DFT results

## monoclinic La3Co7Ga2 (No. 12), Si_{Ga} defect, on 1 of 6 sublattice sites
r²SCAN results
electronic DOS in a window of about ±0.4 eV centered on the Fermi energy: 0.817 states/eV per atom
spin polarization around the Fermi energy: -46.19 %
net spin magnetization integrated over the cell: 20.03 Bohr magnetons
maximum spin magnetic moment on a single atom: 1.671 Bohr magnetons

## tetragonal MgY2Ag (No. 123)
r²SCAN results
electronic DOS in a window of about ±0.2 eV centered on the Fermi energy: 0.916 states/eV per atom
Fermi-surface average of v_F: 3.333 10⁵ m/s

## CsKIn2Pb2 (P4mm), neutral Cs-on-K antisite, 24-atom cell, from the pure elements
PBEsol results
formation energy E_f: -0.10 eV

## TiMoNi4Si9 (Cm), Co substituting for Ni (site 4 of 4), 1 in 12
r²SCAN+rVV10 results
electronic DOS in a window of about ±0.4 eV centered on the Fermi energy: 0.352 states/eV per atom

## monoclinic Ba2GeP2 (No. 14), Al_{Ge} defect, on 1 of 8 sublattice sites
PBEsol results
substitutional energy: 0.12 eV

## NaAg2Cl3 (I4/mmm), (100) surface, 3.9 Å film
r²SCAN+D4 results
E_vac − E_CBM: 3.39 eV

## rhombohedral TlAsTe2(11-20) (No. 160), 10.4 Å slab
optB88-vdW results
remark: doubtful: it includes the strain energy of another functional's geometry
surface energy σ: 0.39 J/m²

## InSb3STe5 (Cm), sheet, 3 layers
vdW-DF3-opt2 results
computed lowest direct bandgap: 0.365 eV

## monoclinic Hf2Ti2P5 (No. 12)
PET-MAD-S 1.6 (machine-learned potential) results
enthalpy of formation: -1.16 eV atom⁻¹

## La2RuCo3 (P63/mmc), (10-10) surface, 13.3 Å film
HSE06 results
electronic DOS in a window of about ±0.2 eV centered on the Fermi energy: 0.432 states/eV per atom
spin polarization around the Fermi energy: -6.57 %
maximum spin magnetic moment on a single atom: 2.019 Bohr magnetons

## cubic Nb3Co (No. 223), Nb_{Co}^{0} defect, Nb-rich limit, 32-atom supercell
r²SCAN+SOC results
formation energy E_f: 0.63 eV

## monoclinic ordered Mg0.5Zn0.5S0.875Se0.125 (No. 6), Vac_{Zn}^{0} defect (site 3 of 4), 32 atoms per supercell
PBEsol results
remark: doubtful: the moment doesn't fit the electron count, so bands are partly filled on this k-mesh
net spin magnetization integrated over the cell: 1.779 Bohr magnetons
maximum spin magnetic moment on a single atom: 0.272 Bohr magnetons